Computed values

r2SCAN+rVV10 gives a C atom (bonded to H and 2 C, and to 3 W of the surface; one of 2 alike) of intact adsorbed MgCp2 on bare W(110) (coverage 0.88 per nm²) (remark: partly dissociated, with a bond stretched by over 18%) a C–H bond length of 1.15 angstrom, an interatomic distance between bonded C atoms of 1.50 angstrom, a distance from C to the nearest surface W atom of 2.29 angstrom, a d_max(C–W_surf) of 2.51 angstrom and a z − z(top heavy atom of the adsorbate-free surface) of 1.8 angstrom. r2SCAN+rVV10 predicts that a C atom (in C12H28HfO4; bonded to 3 H and C; one of 8 alike) of reacted Hf(OiPr)4 (split into C9H21HfO3 (on O) and C3H7O (on Si)) on amorphous SiO₂ bearing 4.1 silicon-bound CH₃ groups per square nanometer (coverage 0.34 per nm²) (remark: one small patch, and a learned potential made the glass; other products may be lower) has a C–H bond length of 1.09 angstrom, an interatomic distance between bonded C atoms of 1.52 angstrom and a z − z(top heavy atom of the adsorbate-free surface) of 3.3 angstrom.